Calculated properties

## (101)-oriented alpha-cristobalite SiO₂ with 4.9 Q3 Si-OH surface sites per nm², band of the bend of OH bonded to Si (mixed with the Si-O stretch of OH bonded to Si; motion of the slab's own bonds; 4 modes per cell) at the reacting site before the step O-H* + MoOCl4 → O-MoOCl3* + HCl, simulation cell of 1.6 nm²
r2SCAN+rVV10 results
remark: such values missed their lab check in r2SCAN+rVV10
mean harmonic wavenumber weighted by IR intensity: 984 cm-1